DFT results

Q: What does r2SCAN+D3(BJ) give for ordered HfS₁.₅Se₀.₅ (Pm, no. 6) ((100)-plane biaxial strain: -2.25%)?
A: The min. optical phonon freq. at Γ (imag. as negative) is 61.80 cm⁻¹.

Q: What does r²SCAN give for CuFr₂F₅ (P4/mmm, no. 123)?
A: The min. optical phonon freq. at Γ (imag. as negative) is 43.60 cm⁻¹.

Task: estimate the PET-OMat-S (machine-learned potential) result for VZrTi₂Ge₂ (P4̄m2, no. 115) ((001)-plane biaxial strain: -1%).
Answer: min. optical phonon freq. at Γ (imag. as negative) 107.2 cm⁻¹

Q: What does HSE06 give for Zn₂TiMg (Fm3̄m, no. 225)?
A: The min. optical phonon freq. at Γ (imag. as negative) is 141.4 cm⁻¹.